Calculated properties

1. BaPd$_2$SbBi (#25), +1.2% biaxial strain in the (001) plane: SevenNet-0 (machine-learned potential) energy relative to the unstrained cell 1.542 meV/atom, mean in-plane stress, positive in tension 0.804 GPa